First-principles data

1. thallium vanadium oxide TlV3O8 (P2_1/m), temperature: 300: r2SCAN+U κph ∥ c (300 K, BTE, r2SCAN with Hubbard U) 0.48 W/(m·K)
2. LiCuO2 (C2/m), temperature: 300: r2SCAN+U κph ∥ c (300 K, BTE, r2SCAN with Hubbard U) 6.15 W/(m·K)